{"compound": "Cu3LaRb2F12", "space_group": "R-3m", "method": "r²SCAN", "spontaneous magnetization [T]": 0.18, "spin polarization of the density of states at the Fermi level [%]": -100}
{"compound": "Mo5Mn5Si6", "space_group": "Amm2", "method": "r²SCAN", "spontaneous magnetization [T]": 0.73, "spin polarization of the density of states at the Fermi level [%]": 25}
{"compound": "SrSc3B4O12", "space_group": "R32", "method": "r²SCAN", "spontaneous magnetization [T]": 0.052, "spin polarization of the density of states at the Fermi level [%]": -97}
{"compound": "AmMn4LaCa2O12", "space_group": "Pm", "method": "r2SCAN+U", "spontaneous magnetization [T]": 1.04, "spin polarization of the density of states at the Fermi level [%]": 100}